DFT results

Q: What does SevenNet-0 (machine-learned potential) give for trigonal AlGa3In2N6 in P3m1?
A: The elastic stiffness c44 is 59.59 GPa, the Hill-averaged Poisson ratio is 0.310, the Vickers hardness H_V from an empirical formula is 10.67 GPa, the isotropic aggregate V_P is 6.604 km/s, the polycrystalline transverse sound velocity is 3.466 km/s and the elastic Debye temperature θ_D is 491.7 K.

Q: What does DFT-PBEsol give for body-centered cubic Ti (5 GPa)?
A: The calculated band gap is 0.0 eV.
In experiments on Ti (β (bcc), Im-3m) at ambient pressure, the band gap is 0 eV (metallic, no gap).

Q: What does DFT-PBEsol give for rhombohedral Li2GeMoO6 in R-3 (remark: without LO-TO splitting)?
A: The top zone-centre optical mode is 858 cm-1.

Q: What does SevenNet-l3i5 (machine-learned potential) give for tetragonal Ti2ScNaO6 in P4/mmm (remark: without LO-TO splitting)?
A: The top zone-centre optical mode is 858 cm-1.